At the vdW-DF2 level, a film, in (001) orientation, of MoCo2 (approximately 8 Å in thickness, {0001}-oriented with respect to the parent hexagonal axes) shows a DOS within ~0.2 eV of E_F of 1.314 states/eV per atom, a near-E_F spin polarization of -15.63 % and a max. atomic spin moment m_s of 0.730 μ_B. At the HSE06 level, a (101)-oriented surface of Pt5Al in P4/mmm, no. 123 (10.8 Å thick) shows a DOS within ~0.2 eV of E_F of 0.588 states/eV per atom. At the PBEsol level, the (110) surface of RhCoAl2 in Fm-3m (8.2 Å film) shows a DOS within ~0.2 eV of E_F of 0.575 states/eV per atom. At the PBEsol level, a (101)-oriented surface of Zr4AuGe in P4/mcc, no. 124 (6.3 Å thick) shows a DOS within ~0.2 eV of E_F of 1.270 states/eV per atom. According to HISS, a (010)-oriented surface of YbPd2Si in Pnma, no. 62 (10.3 Å thick) has a DOS within ~0.2 eV of E_F of 0.360 states/eV per atom. According to HSE06, a (100)-oriented surface of Ni4Cu3 in I4/mmm, no. 139 (4.9 Å thick) has a DOS within ~0.2 eV of E_F of 0.328 states/eV per atom, a near-E_F spin polarization of -5.32 % and a max. atomic spin moment m_s of 1.051 μ_B. At the SOGGA level, a (110)-oriented surface of Au2AgAl in P4/mmm, no. 123 (4.4 Å thick) shows a DOS within ~0.2 eV of E_F of 0.529 states/eV per atom. At the r²SCAN level, MgCo3Al2 in P4/mmm, no. 123 shows a DOS within ~0.2 eV of E_F of 0.309 states/eV per atom.